Computed values

## Pca2_1 Hf₀.₅Zr₀.₅O₂ (101) slab in vacuum (8 cation layers), polar axis c, Hf and Zr in alternate planes, with 2 H2O taken up on each face per 37 Å² cell
r²SCAN+rVV10 results
remark: not checked against measurements; includes the effect of the field from its faces' net charge; it may have no barrier to the lower form; only metastable
excess energy over the most stable geometry identified for the same slab: 110 meV per cation

## the reaction Ru(CH2CHCHCH2)(PhEt)* → Ru(CH2CHCHCH2)* + PhEt* on Ru(0001) precovered with 7.5 NH per nm², 1.59 nm² cell, PhEt: ethylbenzene
r²SCAN+rVV10//rev-vdW-DF2 results
remark: the same calculation in rev-vdW-DF2 missed its lab check on clean surfaces' barriers; the layer has a lower arrangement that the search missed; the saddle has no imaginary mode on a rigid slab; the top lies below the separated reactants or products
transition-state energy relative to the gas-phase reactant: -2.18 eV
coverage-induced shift of the transition-state energy from its clean-surface value, both relative to the gas phase: 1.64 eV

## N₂O* → N₂* + O* on Rh(111) precovered with 6.0 Cl/nm², 1.01 nm² cell
r²SCAN+rVV10//rev-vdW-DF2 results
remark: the same calculation in rev-vdW-DF2 missed its lab check on clean surfaces' barriers; the slab's lower magnetic state isn't used
intrinsic activation energy of the surface step, from the adsorbed reactant: 0.56 eV
transition-state energy relative to the separately adsorbed products: 2.75 eV
transition-state energy relative to the gas-phase reactant: -0.10 eV
coverage-induced shift of the transition-state energy from its clean-surface value, both relative to the gas phase: 0.45 eV

## bare Cu(111), C atom (bonded to 2 H, N and C; one of 2 alike) of intact adsorbed HNEt2, coverage 1.14 per nm²
r²SCAN ΔSCF on r²SCAN+rVV10 geometries results
remark: not checked against measurements; the hole is probably overscreened in this small cell
core-level C 1s binding-energy shift (relative to C bonded to 2 H, N and C in gaseous HNEt2, after adding the adsorbate-free surface's work function): -0.59 eV
final-state (screening) part of the C 1s shift (relative to C bonded to 2 H, N and C in gaseous HNEt2, after adding the adsorbate-free surface's work function): -2.21 eV

## indium gallium oxide (amorphous, 3 In per 1 Ga), In atom (bonded to 5 O; 2.69 Å from the defect) at interstitial H (charge +1; as a hydroxyl; nearest metals Ga at 2.4 Å, In at 2.6 Å, In at 2.7 Å, In at 3.4 Å and In at 3.6 Å)
HSE06 on r²SCAN geometries results
remark: such values missed their lab check, which had only other elements; a learned potential made the glass; the sign means little, as η is near 1
¹¹⁵In NMR quadrupolar coupling parameter C_Q: 180 MHz

## SiHCl3 adsorbed on Ni/Si-terminated NiSi(111) precovered with 8.6 CO per nm², 1.16 nm² cell
r²SCAN+rVV10//rev-vdW-DF2 results
remark: the same calculation in rev-vdW-DF2 missed its lab check on clean surfaces; the surface itself rearranges
E_ads (negative if bound): -0.42 eV
change in adsorption energy relative to the clean surface (positive = weaker binding): 0.00 eV

## monoclinic HfO2 (P21/c), Sr on Hf's site next to a vacancy of O, on the O site with 3 Hf neighbours at a mean 2.08 Å, net spin 0 μB at charge +2 and 1 μB at charge +1, in a metastable form at charge +1
DD-r²SCAN results
remark: one charge is never the lowest (negative U); such values missed their lab check
luminescence band width at 0 K for capture of an electron by the defect with charge +2: 0.49 eV

## clean (0001) surface of β-Si₃N₄, Si atom (in C6H18N3Si; bonded to H and 3 N, and to N of the surface) of reacted SiH(NMe2)3 (split into C6H18N3Si (on N and Si) and H (on N)), coverage 0.67 per nm²
PBEsol ΔSCF on r²SCAN+rVV10 geometries results
remark: its lab check passed, but had no case like this; the surface is metastable, as it has a lower form; other products may be lower
Si 2p3/2 binding energy (referenced to the vacuum level of the adsorbate-free surface, calibrated to one measured line): 107.29 eV
E_B(Si 2p3/2) − E_B(substrate Si 2p3/2): 0.57 eV